DFT results

ZrO2/SiO2/Si(001), O atom (bonded to 1 Si at 1.60 Å and 2 Zr at 2.09 to 2.25 Å; 0.2 Å into the amorphous ZrO2 from the SiO2/ZrO2 interface nearest the channel's lower face) in a stack | r2SCAN ΔSCF on HSE06 geometries (remark: atoms' shifts narrowly missed their lab check; one small model of the interface; includes this model's interface dipole) | core-level O 1s binding-energy shift (relative to the mean line inside the amorphous SiO2 on the channel's upper face): -0.70 eV
loss of one H atom from adsorbed CH2CHCH2 to the Rh(111) surface, leaving CH2CHCH* and H* | rev-vdW-DF2 (remark: not checked against measurements) | reaction energy (each species adsorbed separately): 0.06 eV
polar orthorhombic (Pca21) ZrO2 with Y on 6.25% of the cation sites and compensating vacancies on 1.56% of the O sites, (111) film at +1% biaxial strain, one quasi-random Zr30Y2O63 cell, single domain, axis 1 the long one and 3 along the polarization as counted from fluorite | r2SCAN+rVV10 (remark: not checked against measurements) | elastic constant C44: 78 GPa | elastic constant C55: 68 GPa | elastic constant C66: 103 GPa
(33-61) symmetric tilt boundary about the [1-100] axis in hexagonal close-packed Ru | RPBE (remark: the same calculation in r2SCAN missed its lab check; may depend on the cell's size) | grain boundary energy: 1.532 J/m²
amorphous form of Ga2O3, O atom (bonded to 3 Ga; 3.32 Å from the defect) at an O vacancy (charge +2; the missing O was bonded to 3 Ga; nearest metals Ga at 1.9 Å, Ga at 2.1 Å, Ga at 2.3 Å, Ga at 3.0 Å and Ga at 3.1 Å) | r²SCAN (remark: not checked against measurements; a learned potential made the glass; includes a lasting rearrangement of the glass; without the cell's charged background, about 0.2 eV higher per unit of positive charge; with the core hole its sign may differ) | initial-state O 1s binding-energy shift (relative to its element's mean in the defect-free film): 0.28 eV | initial-state O 1s binding-energy shift (relative to the same atom without the defect): 0.19 eV
amorphous Si3N4 with surface densities of 4.3 NH2 and 4.3 NH per nm², reaction N-H* + MoO2Cl2 → N-MoO2Cl* + HCl at a full inhibitor layer of acetylacetone (enol) (bound by Hacac + NH2* → C5H7O2* + NH3; 3.4 per nm²), 1.16 nm² cell, gas at 10 Pa | transition-state theory on r2SCAN+rVV10 (remark: not checked against measurements; from a constrained structure, not a true saddle; its edge-sharing tetrahedra may be unusually reactive; one patch of a glass that a learned potential made; the final products' energy is unknown; the slab has a lower form; with estimated vibrations) | log10 of the net rate per site in s⁻¹, ignoring competing reactions (250 °C): -28.6 | log10 of the net rate per site in s⁻¹, ignoring competing reactions (400 °C): -22.3 | log10 of the net rate per site in s⁻¹, ignoring competing reactions (550 °C): -18.2
α-cristobalite SiO2(101) with 4.9 Si-H per nm² and adsorbed HCl, coverage 0.61 per nm², intact | RPA@PBEsol//r2SCAN+rVV10 (remark: not checked against measurements) | adsorption energy (negative if bound): -0.17 eV
amorphous In-Ga oxide (In:Ga = 3:1), Ga atom (neighbours O at 1.80, 1.85 and 1.87 Å; H at 1.61 Å; nearest metal In at 3.02 Å; 1.61 Å from the defect) at an O vacancy holding two H (charge 0; as two H on metals; the missing O was bonded to 1 In and 2 Ga; nearest metals Ga at 1.8 Å, In at 2.2 Å, Ga at 2.5 Å, Ga at 2.9 Å and Ga at 3.5 Å) | r²SCAN (remark: not checked against measurements; a learned potential made the glass; with the core hole its sign may differ) | initial-state Ga 1s binding-energy shift (relative to its element's mean in the defect-free film): 0.24 eV | initial-state Ga 1s binding-energy shift (relative to the same atom without the defect): 0.61 eV